Q: What does DFT (r2SCAN) give for FeAuAl2 in P4/mmm?
A: The logarithmic volume derivative of the magnetic moment is 2.25 and the bulk modulus under hydrostatic loading is 141 GPa.